Simulation summary

Q: What does r2SCAN give for a CaCo2Ge2(101) slab [#139] (terminated by Ge over Co)?
A: The sphere-integrated magnetic moment of the topmost cobalt atoms is 1.04 μB.

Q: What does r2SCAN with HSE06 band edges give for substitutional Al on the Zn site (Al_{Zn}) in wurtzite-derived Zn3WN4 (Wyckoff site 4b, x = 0.25, y = 0.33, z = 0.5) (remark: further charges may be stable)?
A: The zero-phonon line for hole capture in charge state 0 is 3.31 eV, the Franck–Condon shift for hole capture at charge 0 is 0.43 eV, the mean phonon energy of the q → q + 1 hole-capture transition with q = 0 is 89 meV, the lower limit of the Huang-Rhys parameter for hole capture at q = 0 is 4.8, the classical barrier for nonradiative hole capture in charge state 0 is 4.83 eV and the photoluminescence peak energy for radiative recombination of a valence-band hole with the defect in charge state 0 is 2.88 eV.

Task: estimate the r2SCAN with HSE06 band edges result for substitutional Li on the Sr site (Li_{Sr}) in delta′-strontium metasilicate [#14] (Wyck. 4e, frac. coords [0.22, 0.1, 0.13]) (remark: further charges may be stable).
Answer: zero-phonon line for electron capture in charge state 0 4.91 eV, dFC (electron capture, initial charge state 0) 1.64 eV, mean phonon energy of the q → q − 1 electron-capture transition with q = 0 66 meV, lower bound on the HR factor for electron capture at charge 0 24.8, classical activation energy for non-radiative electron capture by a centre of charge 0 1.64 eV and Eem (radiative e⁻ capture, initial charge 0) 3.28 eV

Q: What does r2SCAN with HSE06 band edges give for O vacancy in Sr2HfO4 [I41/acd] (site 16d at 0 0.25 0.29) (remark: further charges may be stable; The perfect crystal gains by a distortion that a defect or a carrier set off in another calculation, so it is probably unstable at 0 K, and these numbers are for the undistorted form)?
A: The N_unpaired (q = +2) is 0.00, the N_unpaired (q = +1) is 1 and the N_unpaired (q = 0) is 0.00.

Task: estimate the r2SCAN result for a self-trapped electron in Fe2TiSi [Fm-3m] (remark: no self-trapped carrier was found).
Answer: polaron binding energy 0.00 eV

Q: What does r2SCAN give for a Be2GeSiAs4(001) slab [#82] (terminated by a half layer of As over BeSi and, on the other side, terminated by a half layer of As over BeGe)?
A: The averaged surface energy E_surf is 1.17 J/m^2, the depth of empty surface states below the conduction band minimum is 0.33 eV and the average tensile surface stress (τ11 + τ22)/2 is 0.9 N/m.

Q: What does r2SCAN+rVV10 give for molybdenum(IV) selenide [#187]?
A: The layer thickness d (between outermost atomic centres) is 3.31 angstrom, the strain ε of the layer when freed from the bulk is 0.0 %, the basal spacing of the crystal is 6.75 angstrom and the minimum interlayer atom–atom distance is 3.75 angstrom.

Q: What does r2SCAN give for an In6IrO12(10-11) slab [#148] (terminated by InO2 over In)?
A: The outward displacement of the outermost In atoms relative to the slab centre is -0.20 angstrom.

Q: What does r2SCAN with HSE06 band edges give for Ge vacancy in AuGeAs [C2] (in the growth that favours it most) (remark: further charges may be stable)?
A: The defect formation energy at the valence band maximum (q = 0) is 1.96 eV, the defect formation energy at the valence band maximum (q = -1) is 2.36 eV, the defect formation energy at the valence band maximum (q = -2) is 2.87 eV, the defect formation energy at the valence band maximum (q = -3) is 3.74 eV and the defect formation energy at the valence band maximum (q = -4) is 4.70 eV.

Q: What does r2SCAN give for dilute substitutional Y on the Hf site (Y_{Hf}) in tetragonal hafnium(II) hydride?
A: The solution energy E_sol at solute saturation is 0.37 eV and the solute relaxation volume is 7.1 Å³ per solute atom.

Task: estimate the HSE06 result for a pair made of substitutional Sr on the Zr site and substitutional Ge on the Zr site (Sr_{Zr}–Ge_{Zr}) in monoclinic zirconium oxide (remark: the host may rearrange around Ge_Zr–Sr_Zr(+1); a lower state of Ge_Zr–Sr_Zr(+1) may be missing; the host may rearrange around Sr_Zr(0)).
Answer: binding energy Eb (energy cost of separating the pair) for Ge_{Zr}^{+1} + Sr_{Zr}^{0} ⇌ (Ge_{Zr}–Sr_{Zr})^{+1} 1.12 eV

Experimentally, PbSe (Fm-3m) has a cohesive energy of 523 kJ/mol (heats of formation), a density of 8.26 g/cm³ (rock salt) and a formation enthalpy of -102.9 kJ/mol (298 K).
Task: estimate the r2SCAN+rVV10 result for rock-salt lead monoselenide [#225].
Answer: energy above the hull (EAH) 0.0 meV per atom, atomization energy per atom 3.57 eV per atom, ρ 8.21 g/cm³ and energy of formation including the spin-orbit interaction -0.563 eV per atom